DFT results

crystal	space group	method	remark	highest phonon wavenumber at q = 0 (without LO–TO splitting) [1/cm]
tetragonal InSc2Mg	P4/mmm, tetragonal	BEEF-vdW	without LO-TO splitting	254